* antipolar orthorhombic (Pbca) ZrO2 co-doped with 3.12 cat.% Lu and 3.12 cat.% Ta, relaxed lattice parameters and positions (zero stress), one Zr30LuTaO64 SQS, no configurational averaging: r2SCAN+rVV10 mean Bader net atomic charge on lutetium 2.22 e, mean Bader net atomic charge on zirconium 2.69 e, mean Bader net atomic charge on tantalum 3.04 e, mean Bader net atomic charge on oxygen -1.34 e
* P21/c HfO2 with 12.5% of the cations replaced by Lu, charge-balanced by O vacancies at 3.12% site concentration, relaxed lattice parameters and positions (zero stress), one Hf28Lu4O62 SQS, no configurational averaging: r2SCAN+rVV10 mean Bader net atomic charge on lutetium 2.21 e, mean Bader net atomic charge on hafnium 2.71 e, mean Bader net atomic charge on oxygen -1.37 e
* t-HfO2:Lu (P42/nmc) with 18.8% Lu on the cation sublattice and 4.69% charge-compensating V_O on the O sublattice, relaxed lattice parameters and positions (zero stress), one Hf26Lu6O61 SQS, no configurational averaging: r2SCAN+rVV10 (remark: the tetragonal cell is distorted, and is tetragonal only on average; nearer to cubic than to tetragonal) mean Bader net atomic charge on lutetium 2.23 e, mean Bader net atomic charge on hafnium 2.73 e, mean Bader net atomic charge on oxygen -1.38 e
* monoclinic (P21/c) Hf0.5Zr0.5O2 with Lu on 12.5% of the cation sites and Ta on 12.5% of the cation sites, stress-free, one quasi-random Hf12Zr12Lu4Ta4O64 cell: r2SCAN+rVV10 mean Bader net atomic charge on lutetium 2.21 e, mean Bader net atomic charge on hafnium 2.72 e, mean Bader net atomic charge on zirconium 2.68 e, mean Bader net atomic charge on tantalum 3.03 e, mean Bader net atomic charge on oxygen -1.34 e